- C17H16N2 [P-1]: r2SCAN+rVV10 energy offset between the first and second valence bands 0.06 eV
- BaHoAgSe3 [Cmcm]: r2SCAN+rVV10 energy offset between the first and second valence bands 0.01 eV